Simulation summary

| formula | space group | system | theory | remark | ω$_{max}$(Γ) [1/cm] |
|---|---|---|---|---|---|
| ordered Ge$_{0.5}$Si$_{0.5}$O$_2$ | I4$_1$md, no. 109 | +3% biaxial (001) strain at constant perpendicular cell length | PBEsol | without LO-TO splitting | 809 |
| CsAuHgTe$_2$ | Cmme, no. 67 | - | PBEsol | without LO-TO splitting | 197 |